{"compound": "amorphous 1:4:1 indium-gallium-zinc oxide", "system": "O atom (bonded to 2 Ga and 2 Zn at 1.87 to 2.39 Å), defect-free, melt-quenched sample 8", "method": "LAK on r2SCAN geometries", "remark": "such values missed their lab check; a learned potential made the glass", "quadrupole coupling C_Q of ¹⁷O [MHz]": 4.32}
{"compound": "a shorted capacitor of polar (Pca21) ZrO2 (001) between B-ended TiB2(0001) electrodes", "system": "8 cation planes thick, AlB2-type TiB2 strained to fit the film, abrupt single-domain model, polarization counted from cubic fluorite, planes counted from the interface that the polarization points away from", "method": "r2SCAN+rVV10", "remark": "not checked against measurements", "density of states at the Fermi level in cation plane 1 [per eV per cation]": 0.054, "density of states at the Fermi level in cation plane 2 [per eV per cation]": 0.0029, "density of states at the Fermi level in cation plane 3 [per eV per cation]": 0.00014, "density of states at the Fermi level in cation plane 4 [per eV per cation]": 1.2e-05, "density of states at the Fermi level in cation plane 5 [per eV per cation]": 1.9e-05, "density of states at the Fermi level in cation plane 6 [per eV per cation]": 0.00026}